YF3 (010) surface, ligand transfer F* + BCl3 → Cl* + BFCl2, which hands Cl to a top Y atom (originally bonded to 8 F), 1.66 nm² cell / r²SCAN+rVV10 / d(Cl–Y) of the new bond in the product: 2.73 Å